orthorhombic Co2ZnGe (cobalt zinc germanide) [Cmmm]
functional: DFT (LDA)
average volume per atom: 11 Å³ per atom

tetragonal LaAuZn2Ge (lanthanum gold zinc germanide) [I4mm]
functional: AM05
average volume per atom: 20 Å³ per atom

tetragonal intermetallic MoPt2Ni [P4/mmm]
functional: DFT (LDA)
average volume per atom: 14 Å³ per atom

monoclinic CdAu2GeS2Se2 [C2]
functional: DFT-r2SCAN
average volume per atom: 26 Å³ per atom

tetragonal intermetallic CaZr2Ru2 [I4/mmm]
functional: DFT-PBEsol
average volume per atom: 21 Å³ per atom

CdBi2HfO6 [R3]
functional: DFT-PBEsol
average volume per atom: 14 Å³ per atom

trigonal MoSiGe [P3212], under biaxial strain of +1.5% in the (0001) plane
functional: HISS
average volume per atom: 14 Å³ per atom

trigonal MgCd5S2Te4 [P3m1], at 3 gigapascals
functional: DFT (LDA)
average volume per atom: 28 Å³ per atom

rhombohedral Pb3Hg2SeTe4 [R-3m]
functional: SCAN
average volume per atom: 30 Å³ per atom

monoclinic fergusonite LuNbO4, under uniaxial strain of +1.6% in the [100] direction
functional: MACE-MPA-0+D3(BJ) (machine-learned potential)
average volume per atom: 12 Å³ per atom

WPd4 [I4/mmm]
functional: DFT-HSE06
average volume per atom: 15 Å³ per atom

cubic YScF6 (yttrium scandium fluoride) [Fm-3m]
functional: DFT (LDA)
average volume per atom: 18 Å³ per atom

rhombohedral HgCd3STe3 [R3m]
functional: DFT (LDA)
average volume per atom: 31 Å³ per atom

ScInN2 [P3m1], -3% uniaxial strain along [1-100]
functional: DFT (LDA)
average volume per atom: 14 Å³ per atom

Sn7Ge3PbSi [P3m1]
functional: DFT-HSE06
average volume per atom: 31 Å³ per atom

SrCaAlTaO6 [F-43m]
functional: r2SCAN+D3(BJ)
average volume per atom: 11 Å³ per atom

trigonal LaScCu2O4 (lanthanum scandium copper oxide) [P-3m1]
functional: DFT-PBEsol
average volume per atom: 15 Å³ per atom

monoclinic intermetallic PdPtAuCu2 [Cm], at 10 gigapascals
functional: DFT-r2SCAN
average volume per atom: 14 Å³ per atom

tetragonal intermetallic BaPd2Ag4 [I4/mmm]
functional: DFT-PBEsol
average volume per atom: 19 Å³ per atom

Sr6S5Se [C2/m]
functional: optB88-vdW
average volume per atom: 28 Å³ per atom

wolframite-type ScNbO4 [P2/c]
functional: DFT-r2SCAN
average volume per atom: 12 Å³ per atom

monoclinic Li5CuO4 (lithium copper oxide) [C2/m], under biaxial strain of -1.5% in the (100) plane
functional: MACE-MPA-0 (machine-learned potential)
average volume per atom: 10 Å³ per atom

orthorhombic intermetallic HfGaZn [Imma]
functional: SG4
average volume per atom: 16 Å³ per atom

cubic intermetallic VMo [Fd-3m]
functional: PET-OMAD-S (machine-learned potential)
average volume per atom: 14 Å³ per atom